First-principles data

10H-silicon carbide (P3m1), hole trapped by its own lattice distortion
functional: DFT (r2SCAN)
remark: no self-trapped carrier was found
energy gain upon self-trapping: 0.00 eV

tetragonal palladium(II) selenide (PdSe) (P4_2/mbc), hydrogen in an interstitial position
functional: r2SCAN with HSE06 band edges
(+1/0) level relative to the valence band maximum: 0.91 eV
(+1/0) level's depth below the conduction band minimum: 0.01 eV